{"compound": "the bcc W(001) / 3.3 O atoms per nm² / bcc W(001) junction", "system": "listed from the bottom up, close-packed rows parallel", "method": "DFT (PBEsol)", "remark": "the same calculation in r2SCAN missed its lab check; an idealized interface", "work of separation (at the weakest cut) [J/m²]": 6.69}
{"compound": "the L10 TiAl(101) / 2.9 O atoms per nm² / L10 TiAl(101) junction", "system": "listed from the bottom up, close-packed rows parallel, the two leads aligned", "method": "RPBE", "remark": "the same calculation in r2SCAN missed its lab check; an idealized interface", "work of separation (at the weakest cut) [J/m²]": 2.46}
{"compound": "Cu/Cu via interface, fcc (111) on both sides, with 12 B atoms/nm² at the interface", "system": "stacking from bottom to top, close-packed rows parallel, leads aligned", "method": "DFT (PBEsol)", "remark": "the same calculation in r2SCAN missed its lab check; an idealized interface; a lower structure may exist", "work of separation (at the weakest cut) [J/m²]": 2.64}
{"compound": "(10-16) symmetric tilt boundary about the [1-210] axis in hexagonal close-packed Hf", "method": "r2SCAN meta-GGA", "remark": "not checked against measurements", "work of separation [J/m²]": 3.14}